First-principles data

dissociation of adsorbed RuCl3 into adsorbed RuCl2 and Cl on Ru(0001)
functional: rev-vdW-DF2
remark: this method puts whole depositions too far uphill
energy change of the surface reaction, each species adsorbed on its own: -0.90 eV